Calculated properties

crystal & symmetry & method & remark & result \\
\hline
MnReO5 & P-1 & DFT (r2SCAN) & - & elongation ratio of the Wulff shape 1.42; flatness of the Wulff polyhedron 1.79; Wulff area ratio A_{hkl}/A_total for the dominant form 45 %; ⟨γ⟩_Wulff 0.35 J m-2; 5 nm particle formation energy -1.775 eV/atom; Wulff crystal sphericity 0.78 \\
Sc7PbB12Bi & Pmm2, no. 25 & r²SCAN+rVV10 & - & elongation ratio of the Wulff shape 1; flatness of the Wulff polyhedron 5.6; Wulff area ratio A_{hkl}/A_total for the dominant form 75 %; ⟨γ⟩_Wulff 0.89 J m-2; 5 nm particle formation energy -0.662 eV/atom; Wulff crystal sphericity 0.58 \\
K2Ca9Ni6Ru18P24 & P4mm & DFT (r2SCAN) & - & elongation ratio of the Wulff shape 1; flatness of the Wulff polyhedron 4.97; Wulff area ratio A_{hkl}/A_total for the dominant form 71 %; ⟨γ⟩_Wulff 0.68 J m-2; 5 nm particle formation energy -0.779 eV/atom; Wulff crystal sphericity 0.62 \\
SrHf4N6 & Cmcm, no. 63 & r²SCAN+rVV10 & - & elongation ratio of the Wulff shape 1.29; flatness of the Wulff polyhedron 1.09; Wulff area ratio A_{hkl}/A_total for the dominant form 48 %; ⟨γ⟩_Wulff 1.92 J m-2; 5 nm particle formation energy -1.681 eV/atom; Wulff crystal sphericity 0.86 \\
RbZr4Cl5 & P2/c, no. 13 & r²SCAN+rVV10 & - & elongation ratio of the Wulff shape 1.01; flatness of the Wulff polyhedron 7.79; Wulff area ratio A_{hkl}/A_total for the dominant form 80 %; ⟨γ⟩_Wulff 0.27 J m-2; 5 nm particle formation energy -1.605 eV/atom; Wulff crystal sphericity 0.50 \\
CsSi27Sb3 & Pmma, no. 51 & DFT (r2SCAN) & - & elongation ratio of the Wulff shape 1.05; flatness of the Wulff polyhedron 6.46; Wulff area ratio A_{hkl}/A_total for the dominant form 78 %; ⟨γ⟩_Wulff 0.41 J m-2; 5 nm particle formation energy 0.107 eV/atom; Wulff crystal sphericity 0.54 \\
MnPdSb4 & P2/m, no. 10 & DFT (r2SCAN) & - & elongation ratio of the Wulff shape 1.16; flatness of the Wulff polyhedron 1.12; Wulff area ratio A_{hkl}/A_total for the dominant form 44 %; ⟨γ⟩_Wulff 0.68 J m-2; 5 nm particle formation energy -0.088 eV/atom; Wulff crystal sphericity 0.91 \\
monoclinic Nb6C5 & C2/m & DFT (r2SCAN) & - & elongation ratio of the Wulff shape 1.04; flatness of the Wulff polyhedron 1; Wulff area ratio A_{hkl}/A_total for the dominant form 67 %; ⟨γ⟩_Wulff 1.94 J m-2; 5 nm particle formation energy -0.482 eV/atom; Wulff crystal sphericity 0.81 \\
LiCuO2 & P21/c, no. 14 & DFT (r2SCAN) & - & elongation ratio of the Wulff shape 1.13; flatness of the Wulff polyhedron 1.33; Wulff area ratio A_{hkl}/A_total for the dominant form 32 %; ⟨γ⟩_Wulff 1.04 J m-2; 5 nm particle formation energy -1.205 eV/atom; Wulff crystal sphericity 0.92 \\
Hf2ZrGe3Sb2Te & P4/nmm & r²SCAN+rVV10 & - & elongation ratio of the Wulff shape 1; flatness of the Wulff polyhedron 5.11; Wulff area ratio A_{hkl}/A_total for the dominant form 72 %; ⟨γ⟩_Wulff 0.58 J m-2; 5 nm particle formation energy -0.528 eV/atom; Wulff crystal sphericity 0.61 \\
ZrTaC2 & I41/amd & DFT (r2SCAN) & - & elongation ratio of the Wulff shape 1.04; flatness of the Wulff polyhedron 1; ⟨γ⟩_Wulff 1.62 J m-2; 5 nm particle formation energy -0.686 eV/atom; Wulff crystal sphericity 0.81 \\
Zr8Pb3C7 & P-6m2, no. 187 & DFT (r2SCAN) & with most of the surface rearranged & elongation ratio of the Wulff shape 1; Wulff area ratio A_{hkl}/A_total for the dominant form 97 % \\